crystal, symmetry, theory, shear modulus (Hill average) [GPa], Young's modulus (Hill average) [GPa], elastic constant C11 [GPa], elastic constant C12 [GPa], elastic constant C13 [GPa], elastic constant C33 [GPa]
Y3ZnIn2Al3, P-62m, SevenNet-l3i5 (machine-learned potential), 23.01, 61.97, 87.55, 52.29, 55.73, 106.6